First-principles data

At the r2SCAN+U level, SrThV2O8 (P21/c, monoclinic) shows a V/N of 13.3 A^3/atom.
At the r2SCAN+rVV10 level, Mg2Ti6Zn (I4/mmm, tetragonal) shows a theoretical density of 4.19 g/cm^3, an E_hull (compound itself excluded from the hull) of 38 meV/atom, a cohesive energy Ec of 3.88 eV/atom and a N(EF) of 0.84 per eV per atom.
At the r2SCAN+rVV10 level, Bi2OF4 (P-1) shows a V/N of 14.4 A^3/atom.
At the r2SCAN+rVV10 level, Y2PSe (P4/mmm, tetragonal) shows a calculated electronic band gap of 0.00 eV.
According to r²SCAN, HfTa2Sn (P42/mmc) has a net spin moment of 0.00 μB/atom.
At the r²SCAN level, BaHf(BO3)2 (R-3) (temperature: 300) shows a r2SCAN BTE lattice thermal conductivity along c at 300 K of 1.31 W/mK.
At the r²SCAN level, CaPtIr2O6 (Cmmm) shows a bulk modulus of 218 GPa.
According to r2SCAN+U, MgV3O7 (Cm, monoclinic) has a V/N of 12.0 A^3/atom.
According to r²SCAN, Ag4ZnAl3 (P-6m2, hexagonal) has a bulk modulus of 103 GPa.
At the phonons alone in PBEsol, with the spins held in order, at 300 K level, CmScRh2 (P4/mmm, tetragonal) shows an intrinsic (phonon-limited) resistivity ρ at 300 K of 13.85 μΩ cm and a phonon-limited electron mean free path at 300 K of 13.8 nm.
According to Slack's formula on r2SCAN+rVV10's elastic constants, wurtzite BeO has a lattice thermal conductivity estimated with the Slack equation at 300 K of 128.2 W/mK. Experimentally, it has a thermal conductivity of 250 W/(m K) (substrate).
According to r²SCAN, Y2Hf3N6 (C2/m, monoclinic) has a bulk modulus of 189 GPa.
According to derived from HSE06 and from r2SCAN's bands fitted to HSE06's (with spin-orbit coupling), ordered Ba0.2Ca0.8Se (R-3m, rhombohedral) (temperature: 300, bands: hse06, carriers: holes, doping: 19) has a calculated band-gap energy (incl. SOC) of 2.53 eV.
According to r²SCAN, C36 TaZn2 has a V/N of 14.5 A^3/atom.
At the r²SCAN level, HgBeTe2 (I-42d) shows a bulk modulus of 49 GPa.
At the r²SCAN level, ErWB4 (P6/mmm, hexagonal) (remark: without scattering by electrons; metallic, and in good metals electrons carry most of the heat; the lattice part leaves out scattering by electrons, so may be too high) shows a κph,a (300 K, r2SCAN BTE) of 50.92 W/mK, a b-axis lattice thermal conductivity at 300 K from the Boltzmann transport equation with r2SCAN of 50.92 W/mK, a r2SCAN BTE lattice thermal conductivity along c at 300 K of 23.93 W/mK, a directionally averaged lattice thermal conductivity κl at 300 K for a monoisotopic composition (Peierls–Boltzmann equation, r2SCAN) of 50.90 W/mK and a largest principal value of the r2SCAN BTE lattice thermal conductivity tensor at 300 K of 50.92 W/mK.